1. TlCa<sub>15</sub>YSi<sub>7</sub>O<sub>32</sub> (space group Pm), NSP calculation: PBE0 cell volume per atom 14 Å^3/atom